Computed values

r2SCAN+rVV10//rev-vdW-DF2 gives HCHO* → HCO* + H* on Rh(111) precovered with 3.0 CH2CHCH2/nm² (slab area 1.01 × 10⁻¹⁴ cm² per cell) (remark: the same calculation in rev-vdW-DF2 missed its lab check on clean surfaces' barriers; any barrier to entering the layer is left out; the slab's lower magnetic state isn't used) a transition-state energy relative to the gas-phase reactant of -1.34 eV. RPBE//rev-vdW-DF2 gives the reaction Ir(EtCp)(cod)* → Ir(cyclo[C(CHCH3)CHCHCHCH])(cod)* + H* on Ir(211) precovered with 7.7 CO per nm² (1.82 nm² cell, cod: 1,5-cyclooctadiene) (remark: any barrier to entering the layer is left out) a transition-state energy relative to the gas-phase reactant of 1.94 eV. r2SCAN+rVV10//rev-vdW-DF2 gives RuH2(PF3)4* → RuH(PF3)4* + H* on Ru(0001) already carrying 7.5 × 10¹⁴ O adatoms/cm² (slab area 1.59 × 10⁻¹⁴ cm² per cell) (remark: the same calculation in rev-vdW-DF2 missed its lab check on clean surfaces' barriers) a transition-state energy relative to the gas-phase reactant of -1.23 eV. optB88-vdW//rev-vdW-DF2 gives Ni(CO)4* → Ni(CO)3* + CO* on CH3-precovered (5.3 nm⁻²) Al/Ni-terminated NiAl(110) (slab area 0.94 × 10⁻¹⁴ cm² per cell) (remark: the same calculation in rev-vdW-DF2 missed its lab check on clean surfaces' barriers; any barrier to entering the layer is left out) a transition-state energy relative to the gas-phase reactant of -1.52 eV. r2SCAN+rVV10//rev-vdW-DF2 predicts that the reaction Mo((CH3)3CN)2(N(CH3)2)2* → Mo((CH3)3CN)2(CH3NCH2)(N(CH3)2)* + H* on Mo(321) precovered with 1.8 (CH3)3CN per nm² (slab area 1.67 × 10⁻¹⁴ cm² per cell) (remark: the same calculation in rev-vdW-DF2 missed its lab check on clean surfaces' barriers) has a transition-state energy relative to the gas-phase reactant of -3.76 eV. optB88-vdW//rev-vdW-DF2 predicts that SiCl3OH(ads) → SiCl3(ads) + OH(ads) on Mo3Si(110) (Si termination, O precoverage 11.8 nm⁻²) (slab area 1.35 × 10⁻¹⁴ cm² per cell) (remark: the same calculation in rev-vdW-DF2 missed its lab check on clean surfaces' barriers; the layer has a lower arrangement that the search missed; the surface itself rearranges; only an estimate, as no saddle converged) has a transition-state energy relative to the gas-phase reactant of 0.83 eV and an E_TS(covered) − E_TS(clean), both relative to the gas phase of 1.21 eV. RPBE//rev-vdW-DF2 gives the TiSi2(111) surface reaction SiHCl3* → SiCl3* + H* (C54 structure, Si-terminated slab, 5.9 at./nm² of preadsorbed I) (slab area 1.36 × 10⁻¹⁴ cm² per cell) (remark: the layer has a lower arrangement that the search missed; the barrier may be too high, as the path starts above the reactants' lowest state; the surface itself rearranges; the layer rearranges into a higher form than its reference, and a lower one may exist) a transition-state energy relative to the gas-phase reactant of 3.00 eV. optB88-vdW//rev-vdW-DF2 gives the reaction Cu(dmap)2* → Cu(CH3N(CH2)CH2CH(CH3)O)(dmap)* + H* on Al/Cu-terminated θ-CuAl2(101) (dmap: 1-dimethylamino-2-propoxide) (remark: the same calculation in rev-vdW-DF2 missed its lab check; it probably has a faster way to split) a transition-state energy relative to the gas-phase reactant of -2.27 eV. RPBE//rev-vdW-DF2 gives the surface reaction SiH3N(CH3)2_ads → SiH2N(CH3)2_ads + H_ads on CoSi2(110), Co/Si termination (remark: it probably has a faster way to split; DFT didn't follow the whole path) a transition-state energy relative to the gas-phase reactant of 0.18 eV.